Formula, Theory, Remark, Work of separation [J/m²]
Ni(100) on top of Ba3GeO(010), r2SCAN+rVV10, this method failed a lab check: work of separation, 1.57